Simulation summary

Task: estimate the optB86b-vdW result for NiGa2S4 (C2/m).
Answer: net spin moment 0.00 Bohr magnetons per atom

Q: What does HSE give for TiIr6Rh (Fm-3m) (remark: doubtful)?
A: The DOS within ~0.2 eV of EF is 0.763 states/eV per atom.

Q: What does GGA-PBEsol give for AlGa₂In₂As₅ (I4̄m2) ((001) plane strained biaxially by -0.8%)?
A: The E_strain is 0.945 meV per atom and the mean in-plane stress σ∥ (positive = tensile) is -0.771 GPa.

Q: What does r2SCAN+SOC give for MgBe₃S₃Se (P3m1)?
A: The ΔEf is -1.19 eV per atom.

Q: What does TM give for Ni₇Mn (Fm3̄m) ((001) in-plane biaxial strain of -2.25%, no out-of-plane cell relaxation)?
A: The DOS within ~0.2 eV of EF is 1.016 states/eV per atom, the spin polarization P close to the Fermi level is -59.16 % and the highest spin moment of any atom is 3.237 μB.

Task: estimate the HSE result for HgCd₂SSe₂ (P3m1).
Answer: calculated band-gap energy 0.86 eV

Q: What does GGA-PBEsol give for GeSnSSe (Cm)?
A: The avg. 1NN shell distance (Ge site) is 2.658 Å.

Task: estimate the HSE result for PbHfO₄ (Cmmm) (in the HfSnO₄ lattice).
Answer: calculated lowest direct bandgap 3.189 eV